Simulation summary

Within rev-vdW-DF2//r2SCAN+rVV10, the reaction O-H* + O-SiCl3* → (O)2SiCl2* + HCl (later ligand exchange; following O-H* + SiCl4 → O-SiCl3* + HCl; the grafted Si is bonded to one O of the surface) on α-cristobalite SiO2(101) with 4.9 single silanols per nm² (1.63 nm² cell) (remark: r2SCAN+rVV10 missed its lab check on barriers) is found to have an energy barrier of 1.37 eV and an activation energy of the reverse reaction starting from the adsorbed products of 1.41 eV.